First-principles data

| compound | space group | system | method | result |
|---|---|---|---|---|
| intermetallic ZrIrGa5 | P4/mmm | +1% (001) biaxial strain | r2SCAN | calculated VBM–CBM gap 0.00 eV |
| ordered Nb2WSi1.5Ge0.5 | Imma | - | HSE06 | electronic density of states near the Fermi level (within about 0.4 eV) 0.457 states/eV per atom |